{"formula": "clean tungsten (110) surface", "case": "reaction Mo(NMe2)4 → Mo(NMe2)3* + NMe2* (Mo(NMe2)4 = tetrakis(dimethylamido)molybdenum) at a full inhibitor layer of bis(dimethylamino)dimethylsilane (bound by SiMe2(NMe2)2 → SiC4H12N* + C2H6N*; 1.3 per nm²), less one molecule per cell,, 1.48 nm² cell, gas at 10 Pa", "xc": "transition-state theory on r2SCAN+rVV10", "remark": "not checked against measurements; the inhibitors move aside, over an unknown barrier; with estimated vibrations", "log10(net TOF / s⁻¹) at 150 °C, without competing reactions": 4.2, "log10(net TOF / s⁻¹) at 250 °C, without competing reactions": 4.1, "log10(net TOF / s⁻¹) at 350 °C, without competing reactions": 3.9}
{"formula": "OH-terminated amorphous HfO2 (6.7 OH nm⁻²)", "case": "reaction O-H* + HfCp(NMe2)3 → O-Hf(C5H5)(NMe2)2* + HNMe2 (HfCp(NMe2)3 = (cyclopentadienyl)tris(dimethylamido)hafnium) at a full inhibitor layer of butyltrihydroxysilane (bound by Si(nBu)(OH)3 + OH* → SiC4H11O3* + H2O; 4.2 per nm²), less one molecule per cell,, 1.19 nm² cell, gas at 10 Pa", "xc": "transition-state theory on rev-vdW-DF2//r2SCAN+rVV10", "remark": "not checked against measurements; a lower path may exist; from a constrained structure, not a true saddle; one patch of a glass that a learned potential made; the final products' energy is unknown; the reference layer relaxed to a lower form; with estimated vibrations", "log10(net TOF / s⁻¹) at 150 °C, without competing reactions": -53.5, "log10(net TOF / s⁻¹) at 250 °C, without competing reactions": -44.6, "log10(net TOF / s⁻¹) at 350 °C, without competing reactions": -38.6}
{"formula": "Si0.5Ge0.5(100)(2×1) at 1 ML Cl coverage (one Cl on each dimer atom)", "case": "reaction B2H6 → B2H5* + H*, 1.22 nm² cell, gas at 10 Pa", "xc": "transition-state theory on r2SCAN+rVV10", "remark": "this method missed its lab check on sticking probabilities; a lower path may exist; one random arrangement of the alloy; the product can fall back, so it assumes a further step that takes 1 s; with estimated vibrations", "log10(net TOF / s⁻¹) at 150 °C, without competing reactions": -20.1, "log10(net TOF / s⁻¹) at 250 °C, without competing reactions": -18.1, "log10(net TOF / s⁻¹) at 350 °C, without competing reactions": -17.1, "log10(net TOF / s⁻¹) at 450 °C, without competing reactions": -16.4}
{"formula": "OH-terminated amorphous SiO2 (4.1 OH nm⁻²)", "case": "reaction O-H* + HfCl4 → O-HfCl3* + HCl at a full inhibitor layer of methanesulfonic acid (bound by MeSO3H + OH* → CH3SO3* + H2O; 3.4 per nm²), less one molecule per cell,, 1.45 nm² cell, gas at 10 Pa", "xc": "transition-state theory on rev-vdW-DF2//r2SCAN+rVV10", "remark": "not checked against measurements; one patch of a glass that a learned potential made; the slab has a lower form; with estimated vibrations", "log10(net TOF / s⁻¹) at 150 °C, without competing reactions": 0.7, "log10(net TOF / s⁻¹) at 250 °C, without competing reactions": 0.4, "log10(net TOF / s⁻¹) at 350 °C, without competing reactions": 0.2}
{"formula": "clean copper (111) surface", "case": "reaction Ta(NMe2)5 → C10H29N5Ta* + H* (by C-H scission; Ta(NMe2)5 = pentakis(dimethylamido)tantalum) at a full inhibitor layer of butanethiol (bound by BuSH → C4H9S* + ½ H2; 6.1 per nm²), less one molecule per cell,, 1.48 nm² cell, gas at 10 Pa", "xc": "transition-state theory on r2SCAN+rVV10", "remark": "not checked against measurements; a surface atom is drawn up, over an unknown barrier; from a constrained structure, not a true saddle; the final products' energy is unknown; with estimated vibrations", "log10(net TOF / s⁻¹) at 150 °C, without competing reactions": -37.8, "log10(net TOF / s⁻¹) at 250 °C, without competing reactions": -30.9, "log10(net TOF / s⁻¹) at 350 °C, without competing reactions": -26.2}
{"formula": "NH2/NH-terminated amorphous Si3N4 (4.3 NH2/nm², 4.3 NH/nm²)", "case": "reaction Ru(C6H6)(chd) → Ru(C6H6)* + chd (Ru(C6H6)(chd) = (benzene)(1,3-cyclohexadiene)ruthenium) at a full inhibitor layer of acetic acid (bound by AcOH + NH2* → C2H3O2* + NH3; 4.3 per nm²), less one molecule per cell,, 1.16 nm² cell, gas at 10 Pa", "xc": "transition-state theory on rev-vdW-DF2//r2SCAN+rVV10", "remark": "not checked against measurements; from a constrained structure, not a true saddle; its edge-sharing tetrahedra may be unusually reactive; one patch of a glass that a learned potential made; the constraint may raise the top; the slab has a lower form; with estimated vibrations", "log10(net TOF / s⁻¹) at 150 °C, without competing reactions": -34.1, "log10(net TOF / s⁻¹) at 250 °C, without competing reactions": -27.7, "log10(net TOF / s⁻¹) at 350 °C, without competing reactions": -23.4}
{"formula": "OH-terminated amorphous Al2O3 (7.2 OH nm⁻²)", "case": "reaction O-H* + MoCl5 → O-MoCl4* + HCl at a full inhibitor layer of (dimethylamino)dimethyl(octyl)silane (bound by SiMe2(nOct)(NMe2) + H* → SiC10H23* + C2H7N; 2.7 per nm²), less one molecule per cell,, 1.11 nm² cell, gas at 10 Pa", "xc": "transition-state theory on HSE06-D3(BJ)//r2SCAN+rVV10", "remark": "not checked against measurements; energies may be too low, as the slab itself rearranged; one patch of a glass that a learned potential made; the slab has a lower form; with estimated vibrations", "log10(net TOF / s⁻¹) at 250 °C, without competing reactions": 0.1, "log10(net TOF / s⁻¹) at 400 °C, without competing reactions": -0.3, "log10(net TOF / s⁻¹) at 550 °C, without competing reactions": -0.5}
{"formula": "bare Ru(0001)", "case": "reaction RuCpEt(CO)2 → C9H9O2Ru* + H* (by C-H scission; RuCpEt(CO)2 = dicarbonyl(cyclopentadienyl)(ethyl)ruthenium), 1.01 nm² cell, gas at 10 Pa", "xc": "transition-state theory on r2SCAN+rVV10", "remark": "this method missed its lab check on sticking probabilities; a lower path may exist; with estimated vibrations", "log10(net TOF / s⁻¹) at 150 °C, without competing reactions": 4.2, "log10(net TOF / s⁻¹) at 250 °C, without competing reactions": 4.2, "log10(net TOF / s⁻¹) at 350 °C, without competing reactions": 4.1, "log10(net TOF / s⁻¹) at 450 °C, without competing reactions": 4.1}
{"formula": "bare TiN(100) surface", "case": "reaction RuO4 → RuO3* + O* at a full inhibitor layer of butanal (bound by butanal → C4H7O* + ½ H2; 5.6 per nm²), 1.78 nm² cell, gas at 10 Pa", "xc": "transition-state theory on rev-vdW-DF2//r2SCAN+rVV10", "remark": "not checked against measurements; a higher saddle may lie on the way; each molecule is taken to wait as the bound ion; from a constrained structure, not a true saddle; its electronic state is in doubt; other bonds change too; the adsorbed precursor is ionized, so this holds only at about one per cell; the inhibitors move aside, over an unknown barrier; the top may be a constrained point on the way into the layer; with estimated vibrations", "log10(net TOF / s⁻¹) at 150 °C, without competing reactions": -1.2, "log10(net TOF / s⁻¹) at 250 °C, without competing reactions": -0.8, "log10(net TOF / s⁻¹) at 350 °C, without competing reactions": -0.6}
{"formula": "OH-terminated amorphous Ta2O5 (4.7 OH nm⁻²)", "case": "reaction O-H* + MoO2Cl2 → O-MoO2Cl* + HCl at a full inhibitor layer of (dimethylamino)trimethylsilane (bound by SiMe3(NMe2) + H* → SiC3H9* + C2H7N; 3.9 per nm²), 1.27 nm² cell, gas at 10 Pa", "xc": "transition-state theory on HSE06-D3(BJ)//r2SCAN+rVV10", "remark": "not checked against measurements; from a constrained structure, not a true saddle; one patch of a glass that a learned potential made; the constraint may raise the top; the slab has a lower form; the true top may be higher; with estimated vibrations", "log10(net TOF / s⁻¹) at 250 °C, without competing reactions": -21.5, "log10(net TOF / s⁻¹) at 400 °C, without competing reactions": -17.1, "log10(net TOF / s⁻¹) at 550 °C, without competing reactions": -14.3}
{"formula": "2×1-reconstructed Si(100) with both atoms of each dimer terminated by one H apiece", "case": "reaction Si-H* + HfCp2Cl2 → Si-Hf(C5H5)Cl2* + CpH (HfCp2Cl2 = dichlorobis(cyclopentadienyl)hafnium), 1.18 nm² cell, gas at 10 Pa", "xc": "transition-state theory on HSE06-D3(BJ)//r2SCAN+rVV10", "remark": "r2SCAN+rVV10 missed its lab check on sticking probabilities; with estimated vibrations", "log10(net TOF / s⁻¹) at 150 °C, without competing reactions": -18.2, "log10(net TOF / s⁻¹) at 250 °C, without competing reactions": -15.1, "log10(net TOF / s⁻¹) at 350 °C, without competing reactions": -12.9, "log10(net TOF / s⁻¹) at 450 °C, without competing reactions": -11.3}